Simulation summary

According to harmonic transition-state theory on RPBE//rev-vdW-DF2, Rh(Me-amd)(CO)2(ads) → Rh(CH3NC(CH3)NCH2)(CO)2(ads) + H(ads) on the Rh(111) surface precovered with 5.1 C2H5 per nm² (1.57 nm² cell, Me-amd: N,N'-dimethylacetamidinate) (remark: any barrier to entering the layer is left out; may be too fast, as any rise to the separated fragments isn't counted) has a log10 of the reactive uptake coefficient at 300 °C, excluding site blocking by the layer of -36.2.
According to r²SCAN, a single La interstitial in borosilicate glass containing four B per 15 Si atoms (charge 0, mean over cells' lowest sites) (remark: this method missed its lab check; the glass is a bond-switching model) has a nearest-neighbor distance of La of 2.18 Å.
According to rev-vdW-DF2, the reaction Ti(CH2)(CH3)Cp2* → Ti(CH3)Cp2* + CH2* on Si/Ti-terminated C54-TiSi2(131) (axes a < b < c) (remark: this method missed its lab check; an adsorbate's ring lies on the surface, and has nearly left its metal; a lower path, on which other bonds change too, may exist) has an activation barrier relative to the adsorbed reactant of 1.00 eV.
At the HSE06 level, a Hf atom (bonded to 6 O at 1.94 to 2.68 Å; 3.2 Å from the defect's centre; 4.7 Å into the amorphous HfO2 from the interface) at an O vacancy (charge 0; 5.5 Å into the amorphous HfO2 from the interface) in a stack of a-HfO2 on a-In3GaZn2O8 (remark: one small model of the interface) shows a ground-state Hf partial charge from intrinsic atomic orbitals of 1.49 e.
At the r²SCAN with half a core hole level, an O atom (neighbours Ga at 1.90 Å (which has 4 O), Ga at 1.93 Å (5 O), Ga at 2.01 Å (5 O), Zn at 2.05 Å (4 O); 2.34 Å from the defect) at an O vacancy (charge 0; the missing O was bonded to 1 In, 1 Ga and 2 Zn; nearest metals Zn at 1.7 Å, In at 1.7 Å, Zn at 1.8 Å, Ga at 2.4 Å and Ga at 3.6 Å) in amorphous oxide with a metal composition of In:Ga:Zn = 1:4:1 (1 eV broadening, energy scale calibrated to ZnO's measured peak) (remark: not checked against measurements; a learned potential made the glass) shows an absolute height of the 1st of 4 peaks in the oxygen K-edge absorption spectrum of 1.59 Mb, a maximum cross-section σ_max of O K-edge absorption peak 2 of 4 of 1.15 Mb, a photoabsorption cross-section σ at the 3rd of 4 O K-edge peaks of 0.66 Mb and an O K-edge absorption cross section at the 4th of 4 peaks of 0.64 Mb.
According to LAK on r²SCAN geometries, GaAlAs2 in the P-4m2 structure with 3.12% substitution of Ga by C (3.4×10²⁰ cm⁻³) (ordered alloy, periodic array of neutral dopants, at the undoped r2SCAN lattice, no spin-orbit coupling) (remark: not checked against measurements) has a M_tot per dopant of 0.57 μB, a magnetisation projected onto the C atom of 0.07 μB and a contribution of C's neighbours to the magnetic moment of 0.11 μB.
According to r²SCAN+rVV10, the reaction Si-Si + H2S → Si-SH + H-Si of one molecule with one Si-Si bond in hydrogenated a-Si containing 10 atomic percent hydrogen (represented by H12Si108) (at one 2.45 Å bond picked for a low product, with the attacked Si bonded to 1 H and 3 Si, and the leaving Si to 4 Si at angles of 109°, 119° and 122° to the bond) (remark: a learned potential made the glass; other bonds change too; some cells of the glass have a lower form) has a zero-point energy correction to the transition-state energy relative to the free gas and the empty glass of -0.05 eV.
At the PBEsol on r²SCAN geometries level, an In substitutional on C (InC) in cubic HfC (hafnium carbide) (Fm-3m, cubic) (rich limits set by the pure elements or spontaneous vacancies, ignoring other compounds) (remark: not checked against measurements) shows a dissolution energy of In from bulk In (Hf-rich) of 5.15 eV and a dissolution energy of In from bulk In (C-rich) of 6.36 eV.
According to r²SCAN, Al on Zr's site next to C on O's site in monoclinic ZrO2 (P21/c) (in its lowest form at each charge) (remark: not checked against measurements) has a lowest eigenvalue of the elastic dipole tensor in charge state +3, with the Fermi level at the VBM (positive for lattice expansion) of -2.2 eV, a middle principal elastic dipole moment at charge +3, Fermi level at VBM (sign convention: positive expands the crystal) of 6.2 eV and an elastic dipole tensor, max. principal value (q = +3, EF at VBM, > 0 for expansion) of 10.2 eV.
At the LAK on r²SCAN geometries level, GaP:Si (F-43m, [Si] = 1.5×10²¹ cm⁻³, 6.25% of the Ga sublattice) (periodic array of neutral dopants, at the undoped r2SCAN lattice, no spin-orbit coupling) (remark: the same calculation in HSE06 missed its lab check) shows a calculated change in Eg on adding as many electrons to the undoped host in jellium of -0.001 eV.
At the r²SCAN molecular dynamics level, the Te primary knock-on atom (PKA) in Sb2Te3 (antimony telluride) (tetradymite structure, bonded to 3 Sb, 140-atom cell at 0 K, at r2SCAN+rVV10's lattice, kicked about 3° off the line of one of its bonds, towards that neighbour, 3° from pointing at a bonded neighbour, 53° from the c axis, on a line that passes 0.2 Å from the Sb atom 3.0 Å ahead, one trajectory after a recoil of 35.7 eV) shows a displacement of the primary knock-on atom from its lattice site at 7.45 fs of 0.54 Å, a displacement of the primary knock-on atom from its lattice site at 10.58 fs of 0.77 Å, a displacement of the primary knock-on atom from its lattice site at 15.55 fs of 1.10 Å, a displacement of the primary knock-on atom from its lattice site at 24.78 fs of 1.50 Å, a displacement of the primary knock-on atom from its lattice site at 34.33 fs of 1.59 Å and a displacement of the primary knock-on atom from its lattice site at 53.32 fs of 1.57 Å.
According to rev-vdW-DF2, solid Fe(C17H23)2 (C17H23 has SMILES Cc1ccc(C)[c-]2c(C(C)C)cc(C(C)C)c12) (molecular crystal, space group P-1, 4 formula units per primitive cell) (remark: this method missed its lab check on differences between like compounds; this functional's sublimation energies depend on the pseudopotentials) has a static sublimation energy without vibrational contributions of 152.3 kJ/mol, a subl. enthalpy (298 K, ΔE_static − 2RT approximation) of 147.4 kJ/mol, an energy cost of breaking up the lattice into free molecules without geometry relaxation of 157.7 kJ/mol and an energy change on relaxing an isolated molecule from its crystal geometry of -5.4 kJ/mol.
According to one-shot HSE06 on r²SCAN+rVV10 orbitals and geometries, a free-standing (110)-cut membrane of rutile-structured GeO2 (P42/mnm) comprising 4 cationic layers (2×1 cell, with 1 × (O replaced by 2 F) on each face per 36 Å² cell) (remark: not checked against measurements) has a specific surface energy (mean of both faces, relative to the crystal and free HF and H2O at 0 K) of 0.39 J/m², a ΔE vs. bulk rutile (P42/mnm) and free HF, H2O, 0 K of 110.0 meV per cation, an E(products) − E(reactants) per O replaced by 2 F when the clean slab reacts with HF and liberates H2O of -1.415 eV and an ionization potential change ΔI compared with the bare slab (bulk valence band top to vacuum level, both faces averaged) of 0.59 eV.
According to LAK on r²SCAN geometries, an In atom (bonded to 6 O; 3.59 Å from the defect) at an O vacancy (charge 0; the missing O was bonded to 1 In, 2 Ga and 1 Zn; nearest metals Ga at 1.8 Å, In at 1.8 Å, Zn at 2.5 Å, Ga at 2.5 Å and Ga at 3.5 Å) in amorphous oxide with a metal composition of In:Ga:Zn = 3:2:1 (remark: such values missed their lab check, which had only other elements; a learned potential made the glass) has a ¹¹⁵In C_Q of 137 MHz.
According to LDA, wurtzite AlN with Ca on 16.7% of the cation sites and Ti on 16.7% of the cation sites ((0001) film at -3% biaxial strain, one quasi-random Al32Ca8Ti8N48 cell, uniform polarization reversal through the layered hexagonal structure) (remark: the same calculation in r2SCAN+rVV10 missed its lab check; real films switch at far lower fields) has an Ec,int from the path's maximum slope, forward direction of 57.2 MV/cm and an intrinsic coercive field from the maximum slope of the switching path, backward of 55.3 MV/cm.
According to optB88-vdW//rev-vdW-DF2, the decomposition HCOOH* → HCO* + OH* at 2.4 (Cp) nm⁻² precoverage on Mo(321) (1.67 nm² cell) (remark: the same calculation in rev-vdW-DF2 missed its lab check on clean surfaces' barriers; the layer has a lower arrangement that the search missed; any barrier to entering the layer is left out) has an energy of the activated complex relative to the reactant in the gas phase of -1.65 eV.
According to binary-encounter-Bethe (BEB) theory on G0W0 levels//ωB97X-D3(BJ), gaseous WO2(OH)(OtBu) (name: (tert-butoxo)(hydroxo)dioxotungsten) (remark: not checked against measurements) has a maximum total electron ionization cross section σ_max of 22.2 Å² and a peak position of the electron-impact ionization cross section of 84 eV.
According to RPBE//r²SCAN+rVV10, the reaction H* + H* → H2(g) (recombinative desorption) at two bonded surface atoms (Ga-H and P-H) on otherwise clean GaAs(110) (1.35 nm² cell) (remark: r2SCAN+rVV10 missed its lab check on barriers; a higher saddle may lie on the way) has an activation barrier of 1.62 eV and a reverse activation energy from the adsorbed products of 1.38 eV.
According to optB88-vdW//rev-vdW-DF2, the reaction Co(iPr-dad)* → Co(CH3CH(CH3)NCHCNCH(CH3)CH3)* + H* on Co/Si-terminated CoSi2(110) (iPr-dad: 1,4-diisopropyl-1,4-diazabutadiene) (remark: the same calculation in rev-vdW-DF2 missed its lab check; the barrier may be too low, as DFT didn't follow the whole path; the barrier may be far too high, as the path may not begin at the reactant's lowest pose) has an activation barrier relative to the adsorbed reactant of 0.88 eV.
According to optB88-vdW//rev-vdW-DF2, H loss from Si3H8* to give SiH3SiHSiH3* and H* on the Si-terminated (112) facet of tetragonal-phase MoSi2 already carrying 8.1 Cl adatoms per nm² (1.24 nm² cell) (remark: the same calculation in rev-vdW-DF2 missed its lab check on clean surfaces' barriers; the surface itself rearranges; the layer has a lower arrangement that the search missed; the layer rearranges into a higher form than its reference, and a lower one may exist; may include a further rebuilding of the surface) has an activation barrier relative to the adsorbed reactant of 2.01 eV.
At the ωB97M-V/SMD//B3LYP-D4 level, the HO2⁻-mediated scission of Ti-N in Ti(OH)3-NH2 (oxidised-surface cluster model of Ti nitride) in water, without breaking the O-O bond of HO2⁻ (3 further explicit waters, etchant at 1 mol/L, a path on which the metal first binds the new group) (remark: this method missed its lab check; the metal has fewer neighbors than in many solids, so may react far more easily than its film; the metal may hold too few waters; ωB97M-V's barriers on metals are below measured ones) shows a ΔE‡_elec(gas) contribution to ΔG‡ (25 °C) of 56.7 kJ/mol, a solvation part of ΔG_act (continuum model, T = 25 °C) of -19.2 kJ/mol, a ZPE correction to the activation free energy at 25 °C of -12.2 kJ/mol, a ΔH_therm contribution to ΔG‡(25 °C) of -0.4 kJ/mol and a -TΔS term in the Gibbs free energy barrier at 25 °C of -1.1 kJ/mol.
At the r²SCAN+rVV10 with HSE06 band edges level, a Pt substitutional on Ge (PtGe) in triclinic ordered GeSe0.25S0.75 (P-1, triclinic) (an ordered alloy, on the 2i site with 2 S + 1 Se neighbours at a mean 2.48 Å) (remark: spin-orbit coupling matters here, and is left out; less sure for a partly filled d or f shell) shows a (+/0) defect level above the top of the valence band of 0.15 eV and a (+/0) defect level below the bottom of the conduction band of 1.46 eV.
According to HSE06 on r²SCAN geometries, a Ga atom (bonded to 4 O at 1.81 to 1.88 Å) (the 2nd highest in coupling of 3 such) in amorphous InGaZnO4 (cooled at 3 K/ps) (defect-free, quenched sample 6) (remark: such values missed their lab check; a learned potential made the glass) has a C_Q(⁷¹Ga) of -12.2 MHz.
According to r²SCAN, Au at a substitutional site complexed with Te at a substitutional site (AuSi–TeSi) in diamond cubic silicon (Fd-3m, cubic) (in its lowest form at each charge) has a relaxation volume for q = -1, EF at the VBM of 16.1 Å³, a relaxation volume in charge state -1 with the Fermi level at the conduction band minimum of 18.9 Å³, a strain derivative of the defect formation energy, dE_f/dε, for biaxial tension in the (001) plane, q = -1, EF at the VBM of -123 meV/%, a dE_f/dε for uniaxial stress ∥ [110] (ε > 0 in tension, q = -1, EF = E_VBM, min. over orientations) of -63 meV/% and a max. dE_f/dε over orientations (uniaxial stress ∥ [110], tensile ε > 0, q = -1, EF = E_VBM) of -53 meV/%.
According to r²SCAN on HSE06 geometries, an Al substitutional on La complexed with a vacant O site (AlLa–VO) in hexagonal lanthanum oxide (charge +1, spin 1/2, on the O site with 6 La at a mean 2.73 Å, about Cs symmetry, nucleus: La with 6 O at 2.32 to 2.70 Å, 4.15 Å from the atom with the most spin, mean of 2 alike) has an atomic spin population (Voronoi partitioning) of 0.105 electrons.
At the r²SCAN level, an O atom (bonded to 1 In and 3 Zn at 1.94 to 2.07 Å) in amorphous oxide of In and Zn in the atomic ratio 1:2 (defect-free, quenched sample 6) (remark: such values missed their lab check; a learned potential made the glass) shows a ¹⁷O C_Q of -2.67 MHz and an electric-field-gradient (EFG) asymmetry η of 0.67.
At the r²SCAN+rVV10 level, one Se atom on free-standing graphene with a single C vacancy whose 3 rim atoms are replaced by N (remark: bonds of the sheet break open; the atom probably desorbs more easily than it passes) shows a ΔE_ZPE for permeation through the sheet, starting from the adsorption site of 0.01 eV.
At the DD-r²SCAN level, a Pd substitutional on Cd (PdCd) in zinc-blende cadmium telluride (F-43m, cubic) (net spin 2 μB at charge 0 and 1 μB at charge -1) (remark: the carrier changes its orbital on the way; from an extrapolated curve; such barriers missed their lab check, and real ones can be far lower) shows a classical electron capture barrier at charge 0 from the configuration coordinate diagram of 0.56 eV and a classical barrier for hole capture at charge state -1 (configuration-coordinate diagram) of 0.92 eV.
At the ωB97M-V/SMD//B3LYP-D4 level, the first transition state in the aqueous cleavage of the Ge-O bond of Ge(GeH3)(OH)2-OGeH3 (a cluster model of germanium's native oxide) by H3PO4 (3 further explicit waters, etchant at 1 mol/L, associative path; at this point: Ge-O forms and H transfer) shows a Ge–O(leaving group) Wiberg bond index of 0.64, a partial charge on the central Ge from IAO population analysis of 1.33 e, a net atomic charge of the leaving O from IAO population analysis of -0.83 e and a forming-bond Ge–O Wiberg index of 0.05.
At the r²SCAN level, vacancy-mediated La diffusion in cubic NiAl (nickel monoaluminide) (Pm-3m, cubic) (on Al's site, paired with a vacancy of Al, rich limits set by the pure elements or spontaneous vacancies, ignoring other compounds) (remark: this method missed its lab check; diffusion in real samples may be far faster) shows an activation energy of diffusion with equilibrium vacancies, Ni-rich of 2.24 eV and an activation energy of diffusion with equilibrium vacancies, Al-rich of 3.29 eV.
At the ωB97M-V//ωB97X-D3(BJ) level, gaseous Ni(CH3NC(CH2)NCH3)(Me-amd) (Me-amd: N,N'-dimethylacetamidinate) shows a GS spin multiplicity of 2.
According to RPBE on r²SCAN+rVV10 geometries, single V atom on freestanding 1H-WS2 monolayer with two adjacent S column vacancies (four S atoms missing) (remark: not checked against measurements; leaving the opening costs more) has a trans-sheet penetration energy barrier measured from the as-landed position of 2.17 eV.